Calculated properties

Al3Mn3Ge [P4/nmm, tetragonal] | r2SCAN meta-GGA | E_form -0.3 eV per atom
Ti3AlGeSi4 [I41/amd], (110) surface | r2SCAN meta-GGA | γ_surf 1.7 J m⁻²
Au2Cu6Pd4Y [Immm, orthorhombic] | r2SCAN meta-GGA | cell volume per atom 15 Å3/atom
double perovskite NbAlCa2O6 | HSE06 hybrid DFT | E_form -3.1 eV per atom